Calculated properties

Compound	Case	Functional	Remark	XPS chemical shift of Zn 2p3/2 from the substrate component [eV]
bare a-InGaZnO4	surface Zn atom (bonded to 3 O, and to N of the adsorbate; 1.5 Å below the adsorbate-free surface's top heavy atom) beside intact adsorbed Ti(NMe2)4, at a coverage of 0.86/nm²	HSE06 ΔSCF on r²SCAN+rVV10 geometries	its lab check passed, but had no case like this; one small patch, and a learned potential made the glass; at best metastable, as a reacted form is lower	-0.11
hydroxylated wurtzite ZnO(0001), with 5.6 bridging OH per nm²	surface Zn atom (bonded to 4 O; 1.2 Å below the adsorbate-free surface's top heavy atom; one of 2 alike) beside the adsorbed product of the step OH* + aniline → NHPh* + H2O, coverage 0.92 per nm²	PBEsol ΔSCF on r²SCAN+rVV10 geometries	the slab has an unscreened polarization field; the slab's own field lowers the top's lines by roughly 0.2 eV against the substrate's; the product may have lower forms	0.22